DFT results

Within PET-OMat-S (machine-learned potential), AlGa2 (space group #139) is found to have a volume of 18 Å³ per atom.